{"formula": "BiGeF₇", "sg": "P2₁, no. 4", "xc": "r2SCAN shifted to the HSE06 gap", "n(0)": 1.59, "high-frequency dielectric constant": 2.51, "n at 589 nm": 1.60, "static electronic birefringence": 0.017, "optical anisotropy Δn (589 nm)": 0.018, "Abbe number": 50}
{"formula": "Cu₂RuO₅", "sg": "P4mm, no. 99", "xc": "r2SCAN+rVV10 shifted to the HSE06 gap", "n(0)": 2.09, "high-frequency dielectric constant": 4.38, "n at 589 nm": 2.24, "static electronic birefringence": 0.348, "optical anisotropy Δn (589 nm)": 0.495, "Abbe number": 8.0}
{"formula": "Ba₂PF", "sg": "P3m1, no. 156", "xc": "r2SCAN+rVV10 shifted to the HSE06 gap", "n(0)": 2.41, "high-frequency dielectric constant": 5.81, "n at 589 nm": 3.02, "static electronic birefringence": 0.005, "optical anisotropy Δn (589 nm)": 0.154, "photon energy hν at the 1 per micron onset of direct absorption [eV]": 1.93}
{"formula": "In₆ReO₁₂", "sg": "R-3, no. 148", "xc": "r2SCAN shifted to the HSE06 gap", "n(0)": 2.22, "high-frequency dielectric constant": 4.95, "n at 589 nm": 2.15, "static electronic birefringence": 0.054, "optical anisotropy Δn (589 nm)": 0.194, "photon energy hν at the 1 per micron onset of direct absorption [eV]": 1.57}
{"formula": "magnesium hydroxyfluoride", "sg": "Pnma, no. 62", "xc": "r2SCAN shifted to the HSE06 gap", "n(0)": 1.47, "high-frequency dielectric constant": 2.16, "n at 589 nm": 1.48, "static electronic birefringence": 0.018, "optical anisotropy Δn (589 nm)": 0.017, "Abbe number": 92}
{"formula": "HgMoCl5", "sg": "P-1", "xc": "r2SCAN+U+rVV10 shifted to the HSE06 gap", "n(0)": 1.97, "high-frequency dielectric constant": 3.87, "n at 589 nm": 2.04, "static electronic birefringence": 0.249, "optical anisotropy Δn (589 nm)": 0.289, "Abbe number": 17}
{"formula": "C₁₅H₁₂BrNO", "sg": "P2₁, no. 4", "xc": "r2SCAN+rVV10 shifted to the HSE06 gap", "n(0)": 2.00, "high-frequency dielectric constant": 4.01, "n at 589 nm": 2.26, "static electronic birefringence": 0.462, "optical anisotropy Δn (589 nm)": 0.811, "photon energy hν at the 1 per micron onset of direct absorption [eV]": 2.62}
{"formula": "Li2CaCeBr8", "sg": "P-1", "xc": "r2SCAN+rVV10 shifted to the HSE06 gap", "n(0)": 1.90, "high-frequency dielectric constant": 3.61, "n at 589 nm": 2.04, "static electronic birefringence": 0.097, "optical anisotropy Δn (589 nm)": 0.151, "photon energy hν at the 1 per micron onset of direct absorption [eV]": 2.41}